First-principles data

NiAs-type titanium(II) selenide (space group P6_3/mmc), -2% equibiaxial strain in (11-20) by r2SCAN -> (11-20) out-of-plane strain 2.224 %
In7Sn2 (space group P-31m), +0.8% equibiaxial strain in (11-20) by r2SCAN -> (11-20) out-of-plane strain -0.639 %
Ga3VO7 (space group R3m), +1% equibiaxial strain in (11-20) by r2SCAN -> (11-20) out-of-plane strain -1.039 %
SrSnV2O8 (space group P-3m1), -1.5% equibiaxial strain in (11-20) by r2SCAN -> (11-20) out-of-plane strain 1.261 %
LaPbSbO6 (space group P312), +2% equibiaxial strain in (11-20) by r2SCAN -> (11-20) out-of-plane strain -1.962 %
B2PSb (space group R3m), +3% equibiaxial strain in (11-20) by r2SCAN -> (11-20) out-of-plane strain -0.783 %